DFT results

CdHg3Zn2Te6 [P3m1] by DFT-PBEsol -> shear modulus (Hill average) 15.66 GPa, Young's modulus (Hill average) 41.94 GPa, elastic constant C11 63.92 GPa, elastic constant C12 34.80 GPa, elastic constant C13 28.90 GPa, elastic constant C33 77.20 GPa
Mo$_{4}$SSe$_{5}$Te$_{2}$ [P1, No. 1] by r²SCAN+D3(BJ) (remark: without LO-TO splitting) -> top optical phonon 383 cm-1
Sr9PN5 [Cm] by PBE0 -> energy of mixing from Sr3N2 and Sr3P2 in the C2/m structure 29.33 meV/atom
MoN$_{2}$Ta [Pmn2$_{1}$, No. 31] by DFT-PBEsol -> volume 12.2 Å³/atom